Formula	Space group	System	measured	Method	Result
cubic Tl₂TeCl₆	#225	+2% [001] uniaxial strain, lateral dimensions fixed	-	LDA	avg. NN distance r_NN 2.726 Å; shortest Te–X distance (X in the first shell) 2.518 Å; longest Te bond length in the first coordination shell 2.528 Å
orthorhombic Co₂NiRuSi₈	#25	-	-	PBE	electronic density of states near the Fermi level (within about 0.4 eV) 0.370 states/eV per atom
orthorhombic Hf₂TiSe₆	#71	-	-	PBE	electronic density of states near the Fermi level (within about 0.2 eV) 0.541 states/eV per atom; spin polarisation in the vicinity of the Fermi level 63.07 %; maximum local spin moment 0.571 Bohr magnetons
AlB2As3	P3m1	+1.6% biaxial strain in the (0001) plane	-	r2SCAN+rVV10	electronic density of states near the Fermi level (within about 0.4 eV) 0.199 states/eV per atom; energy difference ΔE with respect to the unstrained lattice 8.422 meV atom⁻¹; average in-plane stress (σ_xx + σ_yy)/2 (tensile > 0) 4.718 GPa
orthorhombic ScPb₂TaO₆	#38	+1% biaxial strain parallel to (001)	-	rev-vdW-DF2	calculated minimum vertical band gap 2.906 eV
B3NPAs	P3m1	-	-	r2SCAN	mass density 4.044 g/cm3; avg. NN distance r_NN 1.797 Å; a 3.085 Å; unit cell dimension c 15.18 Å; d_avg (B site to first-shell neighbours) 1.878 Å
hexagonal Ga₂NI	#187	-	-	PBE+rVV10L	electronic density of states near the Fermi level (within about 0.2 eV) 0.164 states/eV per atom
α-BaSnP₂O₈	-	-1.5% uniaxial deformation along [010]	unstrained BaSnP2O8 (C2/m): optical gap 3.65 eV (UV absorption edge, UV-Vis absorption)	vdW-DF-C09	calculated band gap 3.53 eV